Computed values

Compound, Symmetry, System, Theory, Remark, Result
Ag1 Hf4 Pt3, Pm, -, SevenNet-0 (machine-learned potential), -, lowest optical phonon at the zone centre (negative if imaginary) 36.02 cm⁻¹
Ag2CoAl3, P3m1, -, EAM (force field), doubtful: it relaxed to a cell whose proportions differ from the given one's by over 8%, shear modulus (Hill average) 34.22 GPa; Young's modulus (Hill average) 92.91 GPa; elastic constant C11 180.4 GPa; elastic constant C12 99.45 GPa; elastic constant C13 71.47 GPa; elastic constant C33 145.4 GPa
Ga4 Ru2 Ta1 Ti1, P4mm, on the lattice of TiTaRu2Al4, LAK, -, density of states within about 0.2 eV of the Fermi level 0.601 states/eV per atom
La5 Nb2 O12, C2/m, +2.25% uniaxial strain along [100], PBEsol, -, volume 15.4 Å³/atom
S4 Sn1 Te2 Ti2, Cm, -, r2SCAN, doubtful: it includes the strain energy of another functional's geometry, formation energy -0.93 eV/atom
C12H12O4, C2/m, at 4.5 GPa, DD-r²SCANH, -, calculated band gap 7.31 eV
Gd2 Ni1 Zn3, Pmm2, -0.75% uniaxial strain along [010], PBEsol+DMFT, -, largest lasting moment of a d shell in the paramagnet 0.046 μB; largest instantaneous moment of a d shell 0.990 μB; mass enhancement of the quasiparticles 1.048
Co5 Mo2 Rh1, Amm2, +1% biaxial strain in the (010) plane, HSE03, -, calculated band gap 0.00 eV
Sc3HfN4, Cmmm, -3% uniaxial strain along [001], MACE-MPA-0 (machine-learned potential), -, "energy relative to the unstrained cell 14.67 meV/atom; uniaxial stress, positive in tension -14.02 GPa"
CsZrI3, P63/mmc, -, MACE-MPA-0 (machine-learned potential), -, lowest optical phonon at the zone centre (negative if imaginary) -33.12 cm⁻¹
Ag2 O3 Si1, P2_12_12_1, +1.6% uniaxial strain along [010], PBEsol, -, "hole mass (harmonic mean over directions) 1.684 m_e; energy relative to the unstrained cell 0.286 meV/atom; uniaxial stress, positive in tension 0.579 GPa"
Hf3ScBi2, P-4m2, -, GAM, -, volume 24.3 Å³/atom
Mo1 Nb1 Se1 Te3, P-6m2, -2.25% uniaxial strain along [1-100], HSE06, -, calculated band gap 0.00 eV
La6O6SeS2, P-31m, -, r2SCAN, -, volume 20.1 Å³/atom
Au2 Hf1, I4/mmm, at 3 GPa, r2SCAN, without LO-TO splitting, highest zone-center phonon frequency 150 cm-1
MgZn3Hf4N8, C2, -, HSE06, -, calculated smallest direct gap 3.536 eV
AmOCl, P4/nmm, +2.25% uniaxial strain along [110], PBEsol, -, "largest spin moment on one atom 5.345 μB; energy relative to the unstrained cell 2.181 meV/atom; uniaxial stress, positive in tension 2.169 GPa"
Br3 C1 F3 Ge1, C2/m, on the lattice of CCl3F3Ge, HSE06+D3, -, mean distance to the nearest neighbour 1.770 Å; mean distance from the Br site to its first shell of neighbours 2.260 Å
In3 Ru1, P4_2/mnm, +1% uniaxial strain along [100], HLE17, doubtful: the gap is so narrow that the bands may be crossed or inverted, calculated smallest direct gap 0.562 eV
Cl6 Pu1 Tl2, P-3m1, -, HISS, -, hole mass (harmonic mean over directions) 1.239 m_e; largest spin moment on one atom 3.933 μB
In1 Ir1 O6 Sr2, C2/m, -0.75% biaxial strain in the (001) plane, r2SCAN, -, longest distance from In to its first shell of neighbours 2.138 Å; strain normal to the (001) plane 0.779 %
Bi1 I1 Zn2, P4/mmm, -, r2SCAN, -, density of states within about 0.2 eV of the Fermi level 0.309 states/eV per atom; mean Fermi velocity 9.302 10⁵ m/s
Co1 O6 W1 Y2, R-3, spins alternating (10-11) planes, PBEsol, "doubtful: the cells may differ in a second way, such as a distortion that only some of them made, so their differences needn't come from the stated change", volume 11.5 Å³/atom
Sb1 Ti2, P6_3/mmc, -, HSE06, -, elastic constant C33 299.0 GPa; elastic constant C44 27.44 GPa; Poisson's ratio (Hill average) 0.372; longitudinal speed of sound in a polycrystal 5.107 km/s; transverse speed of sound in a polycrystal 2.302 km/s; elastic Debye temperature 295.9 K